{"formula": "atomic O adsorbed on bare Cu(111)", "case": "coverage 1.14 per nm²", "xc": "RPBE", "shortest bond from adsorbate O to surface Cu [Å]": 1.91}